Simulation summary

- aqueous cleavage of the Si-Si bond of Si(OH)3-SiH2CH3 (a cluster model of carbon-doped silicon) by HF, 3 further explicit waters, etchant at 1 mol/L, associative path: r²SCAN-D4/SMD//B3LYP-D4 (remark: this method missed its lab check) Gibbs energy of the reactant complex relative to the separated reactants (25 °C) 12.6 kJ/mol, Gibbs energy of the first transition state relative to the separated reactants (Si-F forms, 25 °C) 53.4 kJ/mol, Gibbs energy of the intermediate relative to the separated reactants (adduct, 25 °C) 44.2 kJ/mol, Gibbs energy of the second transition state relative to the separated reactants (Si-Si breaks and 3 H transfers, 25 °C) 97.0 kJ/mol, Gibbs energy of the product complex relative to the separated reactants (25 °C) -113.6 kJ/mol
- [Ce(C2H4NO2)3(H2O)3] in aqueous solution, tricapped trigonal prismatic, doublet, ligand bound by 3 amine N and 3 carboxyl O; ligand, in any protonation state: glycinate: B3LYP-D4/C-PCM with no outer waters shortest bond length from Ce to the ligand's carboxyl O 2.463 Å, longest bond length from Ce to the ligand's carboxyl O 2.546 Å, shortest bond length from Ce to the ligand's amine N 2.677 Å, longest bond length from Ce to the ligand's amine N 2.683 Å, shortest bond length from Ce to water 2.648 Å, longest bond length from Ce to water 2.706 Å
- α-alumina, Ir substitutional on Al, charge +1, spin 1/2, about C3 symmetry, nucleus: O with 4 Al at 1.81 to 1.98 Å, 3.82 Å from the atom with the most spin, mean of 3 alike: r²SCAN on HSE06 geometries quadrupole coupling eQVzz/h of ¹⁷O 2.17 MHz, net spin on the atom (in its Voronoi cell) 0.003 electrons
- hydroxylated monoclinic ZrO2(-111) surface (4.5 bridging OH/nm²), C atom (in C4H12HfN2; bonded to 3 H and N; one of 4 alike) of the adsorbed product of the step O-H* + O-Hf(NMe2)3* → (O)2Hf(NMe2)2* + HNMe2 (earlier: Hf(NMe2)4 binds at O-H and loses NMe2 as HNMe2), coverage 0.75 per nm²: r²SCAN ΔSCF on r²SCAN+rVV10 geometries (remark: not checked against measurements; the product may have lower forms) core-level C 1s binding-energy shift (relative to C bonded to 3 H and N in gaseous Hf(NMe2)4, a mean over 8 such atoms) -0.85 eV, initial-state part of the C 1s shift (relative to C bonded to 3 H and N in gaseous Hf(NMe2)4, a mean over 8 such atoms) 0.06 eV, final-state (screening) part of the C 1s shift (relative to C bonded to 3 H and N in gaseous Hf(NMe2)4, a mean over 8 such atoms) -0.91 eV
- amorphous HfO2 film on amorphous SiO2, Hf atom (bonded to 1 H at 1.90 Å and 6 O at 1.98 to 2.50 Å; bonded to the added H; 3.5 Å into the amorphous HfO2 from the interface) at interstitial H (charge -1; 2.9 Å into the amorphous HfO2 from the interface) in a stack: HSE06 ΔSCF (remark: atoms' shifts narrowly missed their lab check; one small model of the interface; includes a wider rearrangement of the stack; the frozen core made Hf's shifts 21% too large in test molecules) core-level Hf 4f binding-energy shift (relative to the same atom without the defect) -0.48 eV
- amorphous In-Zn-O with In:Zn = 1:2, O atom (bonded to 1 In and 3 Zn; 3.18 Å from the defect) (the higher in coupling of 2 such) at an O vacancy holding one H (charge -1; as H on metal; the missing O was bonded to 3 In and 2 Zn; nearest metals In at 1.8 Å, Zn at 2.1 Å, In at 2.3 Å, In at 2.8 Å and Zn at 2.9 Å): LAK on r²SCAN geometries (remark: such values missed their lab check; a learned potential made the glass; it may ionize in a larger cell; metals trap two of the electrons, and in HSE06 such forms are almost never as stable as charge +1) quadrupole coupling C_Q of ¹⁷O 2.03 MHz
- HZO (space group Pc, monoclinic), Ta substitutional on Hf, polar orthorhombic phase, Hf and Zr in alternate (001) planes, charge -1, spin 1, about C1 symmetry, nucleus: Ta with 7 O at 2.11 to 2.30 Å, part of the defect and with the most spin: HSE06 net spin on the atom (in its Voronoi cell) 1.273 electrons, net s spin on the atom (in its PAW sphere) 0.129 electrons, net p spin on the atom (in its PAW sphere) 0.002 electrons, net d spin on the atom (in its PAW sphere) 1.227 electrons, net f spin on the atom (in its PAW sphere) 0.002 electrons
- interstitial H in amorphous In-W-O with an In/W atomic ratio of 5/1, 165-atom sample no. 4, Fermi level at the conduction band minimum, against ½H2: HISS (remark: a learned potential made the glass; not checked against measurements; includes a lasting rearrangement of the glass) formation energy at the most stable site (charge -1, as a hydroxyl beside two trapped electrons) -0.76 eV
- initially clean Ge(100)-p(2×2) (asymmetric dimers) with 4.7 HF/nm² added, recoil ejection of H from the surface, kick along the outward normal to the H atom, which has 1 H-Ge bond to the surface and lies 0.16 Å below the highest atom, 1.28 nm² cell at 0 K: r²SCAN molecular dynamics (remark: this method missed its lab check on differences between elements' cohesive energies; from the kinematics of one elastic head-on hit from behind, so not a sputtering threshold) minimum He ion energy to give the threshold recoil 5.13 eV, minimum Ne ion energy to give the threshold recoil 18.2 eV, minimum Ar ion energy to give the threshold recoil 34.4 eV, minimum Kr ion energy to give the threshold recoil 70.2 eV, minimum Xe ion energy to give the threshold recoil 109 eV, minimum electron energy to give the threshold recoil 1.51 keV
- [Zn(CH2N5)(OH)(H2O)3] in aqueous solution, distorted trigonal bipyramidal, singlet, ligand bound by 1 ring N; ligand, in any protonation state: 5-aminotetrazolate: ωB97M-V/SMD//B3LYP-D4 with no outer waters Wiberg bond order from Zn to the ligand's ring N 0.19, Wiberg bond order from Zn to hydroxide 0.26, lowest Wiberg bond order from Zn to water 0.07, highest Wiberg bond order from Zn to water 0.10
- individual Cl adatom on the bare Ta-terminated (0001) face of θ-phase TaN: rev-vdW-DF2 (remark: not checked against measurements) adsorption energy from the free atom (negative if bound) -5.072 eV
- indium phosphide, O substitutional on P complexed with a Si substitutional on In, charge +1, spin 1/2, about Cs symmetry, nucleus: In with 3 P at 2.54 to 2.56 Å, with the most spin, mean of 2 alike: HSE06 (remark: this charge is never the stable one; the isotropic part lacks core polarization) isotropic ¹¹⁵In hyperfine coupling a 916 MHz, axial ¹¹⁵In hyperfine coupling b (A∥ = a + 2b) 68.2 MHz
- Os2Al3 (space group I4/mmm), free-standing 1.42 nm thick (001) film, 10 atomic layers, both faces Al-terminated and cut 1.26 Å above the next Os layer: RPBE on rescaled r²SCAN geometries (remark: not checked against measurements) excess energy over the bulk crystal (0 K) 0.169 eV/atom, excess energy per nominal surface area (0 K) 1.37 J/m²
- the reaction HCOOH* → CHOH* + O* on Ru(0001) precovered with 1.9 chd per nm², 1.59 nm² cell, chd: 1,3-cyclohexadiene: rev-vdW-DF2 O-C distance in the transition state (breaking bond) 1.82 Å, magnitude of the transition state's imaginary frequency (rigid slab) 274 cm-1, net Bader charge on the adsorbate in the transition state -0.74 e, zero-point correction to the forward barrier -0.03 eV
- a-Ta2O5 (4.7 OH/nm²), C atom (in C3H7AlO; bonded to 3 H and C; 0.7 Å above the adsorbate-free surface's top heavy atom) of the adsorbed product of the step O-H* + O-AlMe(OiPr)* → (O)2Al(OiPr)* + CH4 (earlier: AlMe2(OiPr) monomer binds at O-H and loses Me as CH4), coverage 0.79 per nm²: HSE06 ΔSCF on r²SCAN+rVV10 geometries (remark: not checked against measurements; one small patch, and a learned potential made the glass; the surface is metastable, as it has a lower form; the product may have lower forms) core-level C 1s binding-energy shift (relative to C bonded to 3 H and C in gaseous AlMe2(OiPr)) -1.00 eV
- thermal ALD of ScSi on Sc/Si-terminated ScSi(010) (axes c < a < b) from Sc(acac)3, then SiH4, then H2, doses: 10 Pa for 2 s then 100 Pa for 10 s then 100 Pa for 10 s, with 5 s purges, acac: acetylacetonate: a mean-field microkinetic model on r²SCAN+rVV10//rev-vdW-DF2 (worse than guessing on published processes) (remark: this model missed its lab check; the model has no silicide that is richer in Si; the precursor already loosens a ligand as it lands; the model has no sink for the precursor's carbon, so any that stays limits growth; saturation is unsure, as dense layers rebuild the surface; no growth of ScSi, with solid SiC favoured; that may be false, as this functional puts deposition too far uphill) net Sc growth per cycle (100 °C) 0.00 atoms/nm², net Sc growth per cycle (200 °C) 0.00 atoms/nm², net Sc growth per cycle (300 °C) 0.00 atoms/nm², net Sc growth per cycle (400 °C) 0.00 atoms/nm²